Hf4TaW3Si4 in I-42m, -0.75% biaxial strain in the (001) plane by PBEsol → strain perpendicular to the (001) plane 0.404 %
Zn2GeO4 (zinc germanate) in I-42m, tetragonal by MACE-MPA-0 (machine-learned potential) → E_f -1.68 eV atom⁻¹
Nb6CN2 in P312, trigonal by PET-OMAD-S (machine-learned potential) → G_Hill 101.9 GPa, VRH Young's modulus 265.9 GPa, C11 350.4 GPa, C12 150.9 GPa, C13 172.2 GPa, C33 351.5 GPa
Al8Ca3Ba in P3m1, trigonal by PET-OMat-S (machine-learned potential) → bulk modulus K 49 GPa
Ag2GaBSSe3 in P1, +1% biaxial strain in the (001) plane by PBEsol → calculated lowest direct bandgap 1.127 eV
SnSi6C in P3m1 by GFN1-xTB (tight binding) (remark: without LO-TO splitting) → highest phonon wavenumber at q = 0 (without LO–TO splitting) 501 cm⁻¹
HfSn4S4Se6 in P3m1, trigonal, constrained to the Sn4GeS4Se6 lattice by r2SCAN+D3(BJ) → calculated band gap Eg 0.92 eV
Mo2NbSi6 in C222, orthorhombic by r2SCAN+rVV10 → V/N 13.7 Å³ per atom
Be2Si2Bi3Sb in C2, monoclinic by HSE06 → V/N 26.2 Å³ per atom
Zn3HgCdSe5 in Imm2, orthorhombic by PET-OMAD-S (machine-learned potential) → lowest ω_opt(Γ) (< 0 if imaginary) 26.29 cm⁻¹, average lattice thermal conductivity at room temperature 2.201 W m-1 K-1, mean κ_lat of the monoisotopic crystal at room temperature 2.233 W m-1 K-1
InCd2LiTe3Se in Cm, monoclinic by HSE06 → maximum zone-centre phonon frequency ω_max of the modelled cell 320.6 cm⁻¹, energy of mixing ΔE_mix (reference states: LiCd2InTe4 and LiCd2InSe4, both in space group I-42m) 6.318 meV atom⁻¹
Al2IrCu3Ta2 in P4mm, tetragonal by r2SCAN → density 11.85 g cm⁻³, mean nearest-neighbour (NN) spacing 2.589 Å, cell length a 2.877 Å, c-axis lattice parameter 13.53 Å, average of the 14 shortest interatomic distances from the Cu site 2.813 Å
AlRh2Nb in P4/mmm, tetragonal by HSE06 → V/N 14.3 Å³ per atom
Sn2ZnPb3Te6 in Amm2, orthorhombic by PBEsol → E_f -0.27 eV atom⁻¹
Pt3SnS8 in C2/m, monoclinic by LDA (remark: doubtful: it includes the strain energy of another functional's geometry) → E_f -0.53 eV atom⁻¹
HfSiC2 in Pmn21, orthorhombic by PET-MAD-S 1.6 (machine-learned potential) (remark: without LO-TO splitting) → highest phonon wavenumber at q = 0 (without LO–TO splitting) 897 cm⁻¹
BeMnGeSiAs4 in I-4, tetragonal by rSCAN → N(E) within ~0.2 eV of EF 0.012 states/eV per atom, largest on-site spin moment 4.216 μB
Ir2NbHfCa in I-4m2, tetragonal by revTPSS → N(E) within ~0.2 eV of EF 0.567 states/eV per atom
Zn5Be3S7Se in P3m1, trigonal by HLE16 → harmonic mean of the directional hole effective masses 0.593 m₀
Sr2SeF2 in I4/mmm by r2SCAN (remark: without LO-TO splitting) → highest phonon wavenumber at q = 0 (without LO–TO splitting) 318 cm⁻¹
CuScSe2 in Pnma, orthorhombic by r2SCAN → lowest ω_opt(Γ) (< 0 if imaginary) 46.00 cm⁻¹, average lattice thermal conductivity at room temperature 1.541 W m-1 K-1, mean κ_lat of the monoisotopic crystal at room temperature 1.546 W m-1 K-1
BaAu2GaGe in I-4m2 by r2SCAN → phonon resistivity ρph perpendicular to c at room temperature 20.75 μΩ-cm, ρc (phonon-limited, 300 K) 69.51 μΩ-cm, EPC constant λ 0.607, conduction-electron mean free path at room temperature 6.113 nm
PtSrGe3 in I4mm, tetragonal by PET-OMat-S (machine-learned potential) → V/N 21.1 Å³ per atom
ZrRhBi in F-43m by B1WC → calculated band gap Eg 1.71 eV